DFT results

When tetragonal CaNi4Si2 in P42/mnm, #136 is calculated with MACE-MPA-0 (machine-learned potential), the E_form is -0.5 eV/atom. When Cd5S3Te2 in Imm2 is calculated with PBEsol, the E_form is -0.5 eV/atom. When monoclinic SrLa3Ag2Zn2 in Cm, #8 is calculated with vdW-DF2 (remark: doubtful: it includes the strain energy of another functional's geometry), the E_form is -0.3 eV/atom. When tetragonal TaW4Mo4 in I4/mmm, #139 is calculated with HSE06 (remark: doubtful: it includes the strain energy of another functional's geometry), the E_form is -0.1 eV/atom. We ran SCAN on tetragonal GeBi2Te4 in I-4m2, #119 (remark: doubtful: it includes the strain energy of another functional's geometry) and found that its E_form is 0.0 eV/atom. In the lab, GeBi2Te4 (R-3m) shows a formation enthalpy of -149.8 kJ/mol (298 K, EMF). When Pd5Pt3Te12 in Pm is calculated with r2SCAN (remark: doubtful: it includes the strain energy of another functional's geometry), the E_form is -0.4 eV/atom. We ran r²SCAN+SOC on rhombohedral BaLa2Pt in R-3m, #166 and found that its E_form is -0.6 eV/atom. When trigonal Ni3Cu5In4 in P-3m1, #164 is calculated with PET-OMat-S (machine-learned potential), the E_form is 0.0 eV/atom. When monoclinic Cd4SeSTe2 in Pm, #6 is calculated with LDA (remark: doubtful: it includes the strain energy of another functional's geometry), the E_form is -0.4 eV/atom. When Zr5Te6 in P-3m1 is calculated with OFR2 (remark: doubtful: it includes the strain energy of another functional's geometry), the E_form is -1.0 eV/atom. When tetragonal TiTaMoAl in P4mm, #99 is calculated with r²SCAN+SOC (remark: doubtful: it includes the strain energy of another functional's geometry), the E_form is -0.3 eV/atom. We ran HSE06 on chalcopyrite GaAlAs2 in I-42d and found that its E_form is -0.5 eV/atom.